According to DFT (PBEsol), monoclinic tungsten diphosphide has a shortest interatomic distance of 2.186 Å.
According to SevenNet-l3i5 (machine-learned potential), a Bi atom occupying a Sn lattice site (next to 4 Ge) in ordered Sn0.5Ge0.25Si0.25 in P3m1 (1 in 16) has a substitutional energy of 0.56 eV.
At the r2SCAN meta-GGA level, a Bi atom occupying a S lattice site (site 1 of 5) in Cd3Hg3S5Se in P3m1 (20% Bi) shows a calculated ε(lowest unoccupied) − ε(highest occupied) of 0.000 eV.
At the HSE06@PBE level, a (11-20)-oriented surface of ordered Sn0.5Ge0.5Se0.5Te0.5 in R3m (4.2 Å film) shows a VBM depth below vacuum of 5.18 eV.
According to DFT (PBE), a Ga atom occupying an Al lattice site (site 2 of 2) in D022 zirconium trialuminide (1 in 27) has a substitutional energy of 0.02 eV.
According to PET-OMat-S (machine-learned potential), NaCoF4 in Cmmm has a mean atomic volume of 13.1 A^3/atom.
At the r²SCAN+SOC level, the (100) surface of beta-tin-type InSb in I-4m2 (8.7 Å film) (remark: doubtful: it includes the strain energy of another functional's geometry) shows a surface energy per unit area of 0.36 J/m².
At the DFT (PBEsol) level, lithium iron dioxide (LiFeO2) in I41/amd (remark: doubtful) shows a spin polarization near EF of -30.95 %.